Calculated properties

Crystal; Space group; Theory; Remark; Result
Ir6NdB2C; I4/mmm; r2SCAN+rVV10; -; volume 13.4 Å³ per atom
CrClF2; I4_1/amd; r2SCAN+U; -; "largest altermagnetic splitting 0.31 eV; mean altermagnetic splitting 0.074 eV; lead of the best altermagnetic order over the best other 9.1 meV per magnetic atom"
CuLuTe2; P3m1; r2SCAN+rVV10; -; "density 7.58 g/cm³; energy above competing phases 37 meV/atom; cohesive energy 4.37 eV/atom"
NiCdCs2F6; Fm-3m; r2SCAN+U; -; "density 5.67 g/cm³; energy above competing phases 17 meV/atom"
AlMnIr2; R-3m; DFT-r2SCAN; -; formation energy -0.76 eV per atom
KBaGeSi3; P21; DFT-r2SCAN; -; "density 3.61 g/cm³; energy above competing phases 122 meV/atom; cohesive energy 3.66 eV/atom; states at Fermi level 0.53 per eV per atom"
Al2Fe3Ge; P6/mmm; DFT-r2SCAN; -; volume 14.7 Å³ per atom
Be3H4ClF; P1; DFT-HSE06; without LO-TO splitting; highest zone-center phonon 2063 cm⁻¹
LuCsSe2; P-6m2; DFT-HSE06; -; calculated band gap 2.38 eV
Ba(N3)Cl; P21/m; G0W0 with the Bethe-Salpeter equation (from r2SCAN); estimated for the indirect exciton, with the direct one at 4.72 eV; calculated optical gap by G0W0 and the Bethe-Salpeter equation 4.56 eV
Ba3Li; Pm-3m; DFT-r2SCAN; -; volume 55.6 Å³ per atom
Cr2Rb4I7Br2; Cmm2; r2SCAN+U; -; "density 3.70 g/cm³; energy above competing phases 51 meV/atom"